Calculated properties

Q: What does RPBE give for titanium monosilicide (Cmmm)?
A: The volume is 14.9 Å³ per atom.